crystal & symmetry & method & remark & energy of mixing from AuSn4Sb5 and NiSn4Sb5 in the I4/mmm structure [meV/atom] \\
\hline
NiAuSn₈Sb₁₀ & Cmmm & r2SCAN meta-GGA & doubtful: the cell and its end members may not have kept one structure & 2.343 \\